At the SevenNet-l3i5+D3(BJ) (machine-learned potential) level, K2TlPO4 in I-42m shows a frequency of the lowest Γ-point optical mode (negative values denote imaginary frequencies) of -67.87 cm^-1. According to GGA-PBEsol, trigonal GeSi2 in #164 (at a pressure of 1 GPa) has a volume per atom of 20.6 A^3/atom. According to GGA-PBEsol, monoclinic RbHBrI in #6 has a volume per atom of 40.6 A^3/atom. According to r2SCAN meta-GGA, tetragonal BaMnSb (barium manganese antimonide) in #129 (remark: not the ground state) has a DOS near E_F (about ±0.2 eV) of 0.391 states/eV per atom, a spin polarisation in the vicinity of the Fermi level of -82.48 %, a G_VRH of 19.89 GPa, a modulus of elasticity (Hill average) of 51.05 GPa, a C11 of 82.45 GPa and a C12 of 13.18 GPa. According to MACE-MPA-0 (machine-learned potential), orthorhombic Y2NiAg intermetallic in #38 (shear strain of +2.25% between the [001] and [100] directions) has a frequency of the lowest Γ-point optical mode (negative values denote imaginary frequencies) of 85.82 cm^-1. At the BEEF-vdW level, Cs2GeCl5I in I4mm (remark: without LO-TO splitting) shows a highest Γ-point phonon frequency of 272 cm^-1. At the vdW-DF-cx level, trigonal WMo2O8 (tungsten molybdenum oxide) in #164 (-3% (0001) biaxial strain) shows a volume per atom of 14.9 A^3/atom. At the r2SCAN meta-GGA level, orthorhombic W2RuNi intermetallic in #25 ([001] axis strained uniaxially by -1%) shows a ⟨v_F⟩ of 3.671 10⁵ m/s, a ΔE vs. the undeformed cell of 1.518 meV/atom and a uniaxial normal stress (compression negative) of -3.384 GPa. At the DFT-LDA level, hexagonal LuIr2Al3 intermetallic in #191 shows a volume per atom of 16.1 A^3/atom. At the HSE06 hybrid DFT level, Cd4S2SeTe in R3m shows a theoretical direct gap E_g,dir of 0.778 eV. According to HSE06 hybrid DFT, rhombohedral CsLi2Sb (cesium lithium antimonide) in #166 has a theoretical direct gap E_g,dir of 1.223 eV. According to DD-r2SCANH, bixbyite In2O3 (+3% equibiaxial strain in (111), other strain components zero) has a theoretical direct gap E_g,dir of 3.032 eV. As measured, unstrained In2O3 (cubic, Ia-3) has a band gap of 2.8 eV.